Within DFT (LDA), zinc blende GaN doped with 41.7% Lu on the cation sites (stress-free, one quasi-random Ga28Lu20N48 cell) (remark: the same calculation in HSE06 missed its lab check) is found to have a theoretical energy gap (counting any defect levels) of 2.0 eV. Within HSE06 on r2SCAN+rVV10 geometries, t-ZrO₂:Mn (P42/nmc) with 6.25% Mn on the cation sublattice and 3.12% charge-compensating V_O on the O sublattice (stress-free, one quasi-random Zr30Mn2O62 cell) (remark: not checked against measurements) is found to have a theoretical energy gap (counting any defect levels) of 4.0 eV.